DFT results

Compound  Symmetry  System  Method  Remark  Substitution energy E_sub [eV]
V2GaC MAX phase  -  substitutional ruthenium impurity at the vanadium site, 1 in 16  BEEF-vdW  doubtful: it includes the strain energy of another functional's geometry  1.32
AgTl2AsSe4  P1, No. 1  substitutional mercury impurity at the silver site, 1 in 4  HSE06  -  1.06
RhAgTe4  P2/m, No. 10  substitutional copper impurity at the silver site, 1 in 4  PET-OMAD-S (machine-learned potential)  -  -0.10
In2Al2NP3  Pmm2, No. 25  substitutional carbon impurity at the phosphorus site (site 1 of 2), 1 in 12  r2SCAN+D3(BJ)  -  2.52
LaScTiIr2  I-4m2  Lu substituting for Sc, 1 in 5  r²SCAN  -  0.40
Sc4C2SbP  P-6m2, No. 187  substitutional bismuth impurity at the antimony site, 1 in 4  HSE06  doubtful: it includes the strain energy of another functional's geometry  0.21
BeZn3Te4  P-4m2  P substituting for Te (next to 2 Be and 2 Zn), 1 in 16  GGA-PBEsol  -  0.99
Ge3Se2Te  P2_1/m, No. 11  substitutional arsenic impurity at the tellurium site, 1 in 8  LDA  doubtful: it includes the strain energy of another functional's geometry  0.32
TaPtSSe3  P3m1, No. 156  substitutional arsenic impurity at the selenium site (site 3 of 3), 1 in 12  MACE-MPA-0 (machine-learned potential)  doubtful: it includes the strain energy of another functional's geometry  0.40
Sr3MnN3  Cmcm  Cd substituting for Mn, 1 in 4  r2SCAN+rVV10  -  2.80
L10 CoPt  -  substitutional tantalum impurity at the cobalt site, 1 in 16  optPBE-vdW  doubtful: it includes the strain energy of another functional's geometry  -1.76
BeP2  C2/c  Co substituting for P (site 1 of 5), 1 in 48  PET-OMat-S (machine-learned potential)  -  2.93
Ti5Ta3C4  Cm, No. 8  substitutional boron impurity at the carbon site (next to 2 Ta and 4 Ti), 1 in 8  MACE-MPA-0 (machine-learned potential)  -  1.06
GaAlAs2  P3m1, No. 156  substitutional silicon impurity at the aluminum site (site 3 of 3), 1 in 9  PET-OMat-S (machine-learned potential)  -  1.42
tetragonal PbTiO3  -  substitutional arsenic impurity at the oxygen site (1-fold site), 1 in 18  r²SCAN  -  6.23
YScPt2  Fm-3m, No. 225  substitutional hafnium impurity at the scandium site, 1 in 8  SCAN+rVV10  doubtful: it includes the strain energy of another functional's geometry  0.49
MgCo6P4  P-6m2  As substituting for P (9-fold site), 1 in 12  GGA-PBEsol  -  1.51
Ca2Cu3ZnGa4  P-4m2  Al substituting for Ga (site 3 of 3), 1 in 16  GGA-PBEsol  -  0.29
Zr2WTi2C5  R3m, No. 160  substitutional hafnium impurity at the zirconium site (site 1 of 2), 1 in 8  MACE-MPA-0 (machine-learned potential)  -  -0.42
Na2ScAgF6  R3, No. 146  substitutional oxygen impurity at the fluorine site (4-fold site), 1 in 24  GGA-PBEsol  -  3.24
WV2O6  P4_2/mnm, No. 136  substitutional iridium impurity at the vanadium site, 1 in 8  GGA-PBEsol  -  4.45
CuInSiTe4  I-4, No. 82  substitutional zinc impurity at the indium site, 1 in 5  GGA-PBEsol  -  0.23
TaFePt2  P4/mmm  Ni substituting for Fe, 1 in 8  r²SCAN  doubtful: it includes the strain energy of another functional's geometry  -0.24
chalcopyrite CdGeAs2  I-42d, No. 122  substitutional nitrogen impurity at the arsenic site, 1 in 16  GGA-PBEsol  -  0.96
Cd6SSe2Te3  Pmm2, No. 25  substitutional chlorine impurity at the selenium site, 1 in 4  PET-OMat-S (machine-learned potential)  -  -0.19
Rh2Ni2AsP  P4mm, No. 99  substitutional antimony impurity at the arsenic site, 1 in 4  HSE06  doubtful: it includes the strain energy of another functional's geometry  0.70
BaLa2PdO5  P4/mbm, No. 127  substitutional iron impurity at the palladium site, 1 in 4  r2SCAN+rVV10  -  -0.91
GeS2O8  C2/m, No. 12  substitutional nitrogen impurity at the oxygen site (site 2 of 3), 1 in 24  r2SCAN+D3(BJ)-ATM  doubtful: it includes the strain energy of another functional's geometry  5.06
Ba4Ta2O9  P63/m  Pb substituting for Ta, 1 in 4  r²SCAN  -  10.35
ZrS3  P21/m  Sn substituting for Zr, 1 in 8  rVV10  -  4.65
In3B2As4Sb  P1, No. 1  substitutional selenium impurity at the arsenic site (site 2 of 4), 1 in 16  HSE06  doubtful: it includes the strain energy of another functional's geometry  0.17
Cd5Zn5S8Te2  P1, No. 1  substitutional thallium impurity at the cadmium site (site 5 of 5), 1 in 10  GGA-PBEsol  doubtful: it relaxed to a cell whose proportions differ from the given one's by over 8%  1.51